Li3Y2NpTe6 in C2/m / r2SCAN+rVV10 / convex hull distance ΔE_hull 7 meV/atom
In7Ga2Sn2 in C2/m / DFT-r2SCAN / convex hull distance ΔE_hull 92 meV/atom